zinc-blende ZnS [F-43m], chromium at the zinc position (Cr<sub>Zn</sub>), most stable configuration of each charge state | DFT (r2SCAN) (remark: not checked against measurements) | relaxation volume (charge -1, Fermi level at the valence band top) 3.0 Å³ | relaxation volume (charge -1, Fermi level at the conduction band bottom) -6.3 Å³ | slope of the formation energy with tensile biaxial strain in the (001) plane (charge -1, Fermi level at the valence band top) -12 meV/% | slope of the formation energy with tensile strain under uniaxial stress along [110] (charge -1, Fermi level at the valence band top) -6 meV/%